- AgZn₂InSe₄ in #121: HSE06 net spin moment 0.0 μ_B/atom
- VNi2Be in P63/mmc, (11-20) surface, no spin: PBEsol work function Φ 4.9 eV
- K2AuAs in Cmcm: r2SCAN net spin moment 0.0 μ_B/atom
- lead titanium oxide in #227: HSE06 net spin moment 0.0 μ_B/atom
- Sc₂SiAs (101) surface in #63: r²SCAN+rVV10 E_surf 1.1 J/m2
- KSnP (10-10) surface in #186: r²SCAN+rVV10 work function Φ 3.1 eV
- Li₈ThO₆ (0001) surface in #148: r2SCAN (remark: on (0001), C next to Li, H to O) energy barrier for dissociating gaseous CH₄ on the surface (r²SCAN) 0.90 eV, dissociation barrier of adsorbed CH₄ (r2SCAN) 0.99 eV, DFT-r2SCAN transition-state energy for bond cleavage in CH₄ 0.90 eV, r2SCAN energy of CH₄ fragments coadsorbed on neighboring sites 0.77 eV
- ZnTi₄Se₈I in #160: r²SCAN+rVV10 average volume per atom 32 Å³/atom
- Nb₃S₅ (001) surface in #86: r2SCAN work function Φ 4.9 eV
- SrN2 in I4/mmm: r²SCAN+rVV10 site magnetic moment (max.) 0.26 μB, magnetization 0.00 T, Fermi-level spin polarization magnitude 0.00 %, ferromagnetic stabilization energy relative to the lowest competing magnetic order -60 meV per magnetic atom
- TiV₄₇Ga₁₅BC₁₆ (011) surface in #1: r2SCAN E_surf 2.5 J/m2
- Cs2S8O25 in P1: r²SCAN+rVV10 (remark: with most of the surface rearranged) equilibrium morphology flatness 1.21